First-principles data

paratellurite (TeO$_2$), +1.6% biaxial strain in the (001) plane, other dimensions held
functional: PET-OMat-S (machine-learned potential)
energy difference ΔE with respect to the unstrained lattice: 1.684 meV/atom
avg. in-plane stress (+ = tension): 0.991 GPa

S (space group P3$_2$21), +3% uniaxial strain along [1-100], other dimensions held
functional: PET-MAD-S 1.6+D3(BJ) (machine-learned potential)
energy difference ΔE with respect to the unstrained lattice: 0.925 meV/atom
uniaxial tensile stress (negative in compression): 0.353 GPa

Sb$_2$STe$_2$, freestanding sheet, -2.4% biaxial strain in its plane
functional: r2SCAN
energy difference ΔE with respect to the unstrained lattice: 5.779 meV/atom
avg. in-plane σ$_{2D}$ (tension > 0): -1.242 N/m

hafnium zirconium nitride HfZr$_5$N$_6$ (space group P$\bar{6}$m2), -1% biaxial strain in the (10-10) plane
functional: PET-OMat-S (machine-learned potential)
energy difference ΔE with respect to the unstrained lattice: 4.092 meV/atom
avg. in-plane stress (+ = tension): -5.387 GPa

ordered Si$_{0.25}$Ge$_{0.75}$ (space group P3m1), +1% biaxial strain in the (0001) plane
functional: Tersoff (force field)
energy difference ΔE with respect to the unstrained lattice: 2.587 meV/atom
avg. in-plane stress (+ = tension): 1.861 GPa

ordered Ge$_{0.5}$Si$_{2.5}$N$_4$ (space group R$\bar{3}$m), -3% biaxial strain in the (0001) plane
functional: PBEsol
energy difference ΔE with respect to the unstrained lattice: 40.12 meV/atom
avg. in-plane stress (+ = tension): -26.15 GPa

thenardite (Na2SO4) (space group Fddd), +3% biaxial strain in the (001) plane
functional: PBEsol
energy difference ΔE with respect to the unstrained lattice: 5.269 meV/atom
avg. in-plane stress (+ = tension): 2.082 GPa

SiO$_2$ (space group C2/c), -0.75% biaxial strain in the (001) plane
functional: PBEsol
energy difference ΔE with respect to the unstrained lattice: 0.410 meV/atom
avg. in-plane stress (+ = tension): -0.650 GPa